DFT results

crystal	system	functional	remark	result
product complex of the gas-phase reaction HfI4 + Si(OCH3)(OSiH3)3 → Hf(OSi(OSiH3)3)I3 + CH3I	singlet; second reactant: a molecular model of a methoxy group; surface modeled: silica	PW6B95-D3(BJ)//ωB97X-D3(BJ)	not checked against measurements	ΔH_298 with respect to the isolated reactants -125.8 kJ mol⁻¹
dissociative ionization of gaseous AuF3 into AuF2 + F⁺ + 2 e⁻ by electron impact	-	PBE0-D3(BJ)//ωB97X-D3(BJ)	not checked against measurements	reaction threshold energy from thermochemistry at 0 K 19.12 eV
gas-phase reaction Zr(OiPr)4 + HF → ZrF(OiPr)3 + iPrOH	-	PBE0-D3(BJ)	not checked against measurements; the reactants first form a complex; the barrier from the reactants' complex may be much higher	enthalpy of activation at 298 K (one step, relative to separated reactants) -46.3 kJ mol⁻¹; Eyring activation entropy of one step at 298 K and 1 bar, with separated reactants as reference -167 J/(mol K)
gas-phase reaction AlH2(EtCp) → AlH + cyclo[C(CH2CH3)CHCH2CHCH]	-	ωB97M(2)//PBE0-D3(BJ)	the same calculation in ωB97M-V missed its lab check on main-group barriers; a bond opens before this saddle, over an unknown barrier	activation enthalpy ΔH‡ at 298 K, one step 202.7 kJ mol⁻¹
interstitial Al in amorphous ZrO2	Fermi level in the centre of the gap	DD-PBE0 on r2SCAN geometries	not checked against measurements; a learned potential made the glass	thermodynamically stable charge state 3 e
β-silicon nitride	point defect Ge(N), charge 0, spin 1/2, on the N site with 3 Si at a mean 1.73 Å, about C3h symmetry, nucleus: Si with 4 N at 1.71 to 1.74 Å, 4.4 Å from the atom with the most spin, mean of 6 alike	HSE06	this charge is never the stable one	integrated spin magnetization in the atom's Voronoi volume 0.002 electrons; integrated p spin density inside the atomic PAW sphere 0.001 electrons
bare Ru(0001) against ZrO2(-111) (monoclinic, hydroxylated, 4.5 bridging OH per nm²)	initial uptake of (ethylcyclopentadienyl)(pyrrolyl)ruthenium with no inhibitor, precursor partial pressure 10 Pa	transition-state theory on rev-vdW-DF2//r2SCAN+rVV10 (no better than guessing on published processes)	this method missed its lab check on sticking probabilities; first steps on ideal surfaces, not a film's selectivity; the limits are for a further step that takes 1 s or no time; this approach missed its lab check on selectivity; uptake on Ru(0001) may be too high; uptake on ZrO2 is rough	lower limit of the common logarithm of the Ru(0001)-to-ZrO2 uptake-rate ratio at 150 °C 0.0; log10(uptake rate on Ru(0001) / uptake rate on ZrO2) at 150 °C, upper limit 6.8
a free-standing (100) film of 6 cation layers cut from monoclinic (P21/c) ZrO2	with 2 HF taken up on each face per 28 Å² cell	r2SCAN+rVV10	not checked against measurements	mean cation–fluorine bond length for 1-fold coordinated surface fluorine 1.94 Å; average net Bader charge of F with 1 cation neighbor at the surface -0.71 e; mean bond length of surface oxygen with 4 cation neighbours 2.19 Å; average Bader charge on surface O atoms bonded to 4 cations -1.35 e; ⟨M–OH⟩ bond length for surface OH shared by 2 metal centers 2.15 Å; average Bader charge of surface OH bonded to 2 cations -0.66 e
gas-phase reaction AlMe2Et → AlHMe2 + C2H4	-	PBE0-D3(BJ)	the same calculation in ωB97M-V missed its lab check; the saddle lies below the separated products	ΔH‡_298K for a single step 122.8 kJ mol⁻¹; ΔS^‡ for one step at 298 K, 1 bar -38 J/(mol K)
the gas-phase reaction cyclo[CH(CH2CH3)CH2CH2CH2CH2CH2] → cyclo[C(CH2CH3)CH2CH2CH2CH2CH] + H2	-	ωB97M(2)//ωB97M-V	the same calculation in ωB97M-V missed its lab check on main-group barriers	activation enthalpy ΔH‡ at 298 K, one step 449.9 kJ mol⁻¹
formation of P(O)(OH)2(OSiH3) and SiH4 from H3PO4 and Si2H6 in aqueous solution	pure water as a continuum only, non-dissociated solutes at 1 mol/L	LC-ωPBE-D3(BJ)/SMD//B3LYP-D4	checked against only a few measurements	ΔG_rxn at 25 °C -69.9 kJ mol⁻¹
gallium-doped ZrO2 in the polar Pca2_1 phase, Ga on 6.25% of cation sites with compensating V_O on 1.56% of O sites	film orientation (001), biaxial strain +2%, alloy model: one Zr30Ga2O63 SQS, domain state: single, tensor axes: 1 = long axis, 3 = P direction from the fluorite reference	r2SCAN+rVV10	-	e33 (clamped-ion) 0.52 C/m²; ionic contribution to the piezoelectric coefficient e33 -2.33 C/m²; unrelaxed-ion elastic constant C33 407 GPa